First-principles data

r2SCAN run on TaNbC (Fmmm) finished: crystallographic density D_x = 12.20 g/cm^3, mean nearest-neighbour distance = 2.402 Å, cell length a = 5.103 Å, unit cell dimension b = 7.770 Å, c = 7.851 Å, ⟨d_NN⟩ (C site, 10-fold coordination) = 2.434 Å
LDA+U run on YFe2Si2 (I4/mmm) finished: mean atomic volume = 14.2 Å³ per atom
v2-sregTM run on Be-Hf compound BeHf (Cmcm) finished: average DOS within approximately ±0.2 eV of the Fermi level = 1.091 states/eV per atom, Fermi-surface average of v_F = 2.824 10⁵ m/s
LDA run on Hf-Ta-Ni compound Hf3TaNi2 (Fmm2) finished: calculated E_gap = 0.00 eV
PET-OMat-S (machine-learned potential) run on Cd3Hg3S2Se4 (P3m1) finished: lowest zone-centre optic mode frequency (negative when imaginary) = 18.13 cm⁻¹, direction-averaged lattice contribution to the thermal conductivity at room temperature = 1.073 W m-1 K-1, phonon thermal conductivity κ_ph in the plane normal to c at room temperature = 1.181 W m-1 K-1, c-axis lattice thermal conductivity at room temperature = 0.858 W m-1 K-1, directionally averaged lattice thermal conductivity at room temperature without isotope scattering = 1.080 W m-1 K-1
GAM run on WGeSi (Fdd2) finished: average DOS within approximately ±0.2 eV of the Fermi level = 0.325 states/eV per atom
HSE06+D3(BJ) run on tetraarsenic triselenide (As4Se3) (Pnma) finished: formation energy = -0.03 eV atom⁻¹
PBEsol run on NaLiMgSe2 (I-4m2) finished: electron effective mass = 0.20 mₑ
r2SCAN run on SnPbGe3Si3 (Pm), under biaxial strain of +0.8% in the (001) plane (remark: without LO-TO splitting) finished: ω_max(Γ) = 357 cm⁻¹
r2SCAN run on Ti-Pd compound Ti5Pd (Cmmm), under uniaxial strain of +1% in the [100] direction finished: calculated E_gap = 0.00 eV
PBEsol run on Ta2Nb2CN (P3m1), (11-20)-plane biaxial strain: +2%, cell clamped out of plane finished: average DOS within approximately ±0.2 eV of the Fermi level = 0.393 states/eV per atom, E(ε) − E(0) = 19.72 meV per atom, mean in-plane normal stress in the tension-positive convention = 11.16 GPa
r2SCAN run on strontium palladium gold germanide SrPdAuGe2 (F222) finished: mean atomic volume = 20.6 Å³ per atom
Stillinger-Weber (force field) run on Cd2HgSTe2 (I-4m2) finished: lowest zone-centre optic mode frequency (negative when imaginary) = 55.31 cm⁻¹
PBEsol run on B3As2Sb (Imm2), under biaxial strain of -1.2% in the (010) plane (remark: without LO-TO splitting) finished: ω_max(Γ) = 701 cm⁻¹
r2SCAN run on zinc hexafluorozirconate (ZnZrF6) (R-3) (remark: without LO-TO splitting) finished: ω_max(Γ) = 660 cm⁻¹
r2SCAN run on ZrSnO4 (Cmmm) finished: mean atomic volume = 12.5 Å³ per atom